1. Cd₂ZnTe₃ (112̄0) surface (P3m1), 4.6 Å film: HSE06@PBE E_vac − E_VBM 5.90 eV
2. CuScAsCl (R3m), atomically thin sheet, 1 layer: LDA (remark: doubtful) cleavage energy 0.22 J/m^2
3. GaN (gallium(III) nitride), Gaᵢ⁰ defect, 36-atom cell: PBEsol largest displacement magnitude among host-lattice atoms 0.822 Å
4. In₃GaS₄ (Cm), atomically thin sheet, 2 layers: LDA cleavage energy 0.24 J/m^2
5. CoPtSi₄ (R3̄m), Co_Pt⁰ defect, 24-atom cell: PBEsol N(E) within ~0.4 eV of EF 0.250 states/eV per atom
6. Zn₂SSe (R3m), V_Se⁰ defect (site 1 of 2), 32-atom cell, from the pure elements: optB88-vdW energy of formation 3.26 eV
7. trigonal barium disilicide, La_Ba defect, 1 in 9: LDA N(E) within ~0.4 eV of EF 0.360 states/eV per atom
8. RbBF₄ (rubidium tetrafluoroborate) (Cmcm): HSE06 calculated largest gap near EF 9.745 eV, calculated energy gap between occupied and unoccupied states 9.745 eV
9. defect stannite zinc indium selenide (101) surface, 10.2 Å film: r²SCAN conduction band minimum below the vacuum level 4.59 eV
10. Ba₂MgReO₆ (barium magnesium rhenium oxide) (Fm3̄m): PBE (remark: doubtful) N(E) within ~0.4 eV of EF 0.344 states/eV per atom, near-EF spin polarization 60.20 %
11. HfSn₂S₅Se (Cm): r2SCAN+D3(BJ) (remark: doubtful) hole effective mass mh* harmonically averaged over directions 0.739 mₑ
12. CdCl₂ (cadmium(II) chloride) (R3̄m), Clᵢ⁰ defect, 48-atom cell: r2SCAN+D3(BJ) total spin moment ms of the cell 1 μB, largest local spin magnetic moment μ_spin 0.449 μB
13. ScInN₂ (110) surface (P4/mmm), 4.6 Å film: HSE06 calculated Eg^dir 1.337 eV
14. Ga₃P₂As (010) surface (Cm), 17.5 Å film: PET-OMat-S (machine-learned potential) γ_surf 0.62 J/m^2
15. PbCdSSe (112̄0) surface (R3m), 6.2 Å film: HSE06@PBE calculated Eg^dir 2.808 eV
16. GaAlN₂ (Pmc2₁), V_Ga⁰ defect, 32-atom cell, from the pure elements: PW91 (remark: doubtful: it includes the strain energy of another functional's geometry) energy of formation 7.18 eV
17. In₃Al₂PAs₄ (Cm), P_As⁰ defect (next to 1 Al and 3 In), 30-atom cell, from the pure elements: rSCAN (remark: doubtful: it includes the strain energy of another functional's geometry) energy of formation -0.14 eV
18. PbSn₄Se₅ (110) surface (I4/mmm), 6.0 Å film: LDA conduction band minimum below the vacuum level 3.67 eV
19. Ga2SeS (R3m): LDA cell volume per atom 22.1 Å³/atom
20. MgZn₃S₂Se₂ (Amm2): HSE06@PBE calculated largest gap near EF 2.820 eV, calculated energy gap between occupied and unoccupied states 2.820 eV
21. Mg₄ZrSnSi₂N₈ (P1): PBE a-axis lattice constant 5.099 Å, b-axis length 5.736 Å, c 6.792 Å
22. NaLiCr₂F₈ (Immm): HSEsol calculated band gap Eg 4.89 eV
23. BiSb₃Te₆ (P1), Sb_Te⁰ defect (site 4 of 6), 30-atom cell, from the pure elements: vdW-DF-cx (remark: doubtful: it includes the strain energy of another functional's geometry) energy of formation 0.47 eV
24. B₂PN (P4/mmm): PBE cell volume per atom 8.2 Å³/atom